With ωB97M-V//r²SCAN+rVV10, we obtain for the reaction O-[C5H13O2Si]* + Ru(EtCp)(dmpd) → O-Ru(EtCp)* + [C5H13O2Si]dmpd (Ru(EtCp)(dmpd) = (2,4-dimethylpentadienyl)(ethylcyclopentadienyl)ruthenium) at a full inhibitor layer of trimethoxy(propyl)silane (bound by Si(nPr)(OMe)3 + H* → SiC5H13O2* + CH4O; 2.8 per nm²), less one molecule per cell, on amorphous SiO2 with 4.1 OH per nm² (1.45 nm² cell) (remark: not checked against measurements; one patch of a glass that a learned potential made; the slab has a lower form) a reaction energy from the separated reactants to the adsorbed products of 1.83 eV.